First-principles data

Sn4Ti7(10-11) surface (R-3m), 4.8 Å thick film | PBEsol | workfunction: 4.00 eV
CuPdZrMg(110) surface (F-43m), 11.3 Å thick film | optB88-vdW | workfunction: 3.92 eV
Fe4Mn3(100) surface (C2/m), 8.0 Å thick film | HSE06 (remark: doubtful) | workfunction: 4.01 eV
CrNb3(110) surface (Fm-3m), 9.0 Å thick film | HSE06 | workfunction: 4.50 eV
WNb8(110) surface (I4/mmm), 6.9 Å thick film | PBEsol | workfunction: 4.68 eV
VZr3Te8 (R-3m), 2D sheet, 2-layer | HISS (remark: doubtful) | workfunction: 5.75 eV
ZrCr2S4(001) surface (C2/m), 5.4 Å thick film | LDA+SOC | workfunction: 5.00 eV
TlOsOCl4 (C2/m), 2D sheet, 2-layer | r2SCAN (remark: doubtful) | workfunction: 6.69 eV
Pt2CaGeSi(100) surface (P4/nmm), 10.6 Å thick film | r2SCAN+SOC | workfunction: 4.13 eV
NpAsS (P4/nmm), (100) surface, 7.6 Å film | PBEsol | workfunction: 3.78 eV
In5Ir2Ba(100) surface (Immm), 10.9 Å thick film | LDA | workfunction: 3.78 eV
ScPdAu4 (C2/m), (010) surface, 12.9 Å film | v2-sregTM | workfunction: 4.82 eV